formula & case & theory & remark & largest depth attained by Ar along the inward normal from the uppermost host atom (negative above it) [Å] & projectile–F distance of closest approach [Å] & projectile–Si distance of closest approach [Å] & highest single-atom silicon recoil energy in the target [eV] & highest single-atom fluorine recoil energy in the target [eV] \\
\hline
H-saturated Si(111) (one H per top Si) after 7.8 nm⁻² of exchange, F replacing H & one impact of a neutral 25 eV Ar atom, normal incidence at 0 K, aimed 0.1 Å off the highest Si, the path missing an F 1.6 Å above the top by 0.10 Å and a top-level Si by 0.10 Å & r²SCAN molecular dynamics & one trajectory, not a mean & -2.51 & 1.51 & 2.82 & 16.52 & 5.60 \\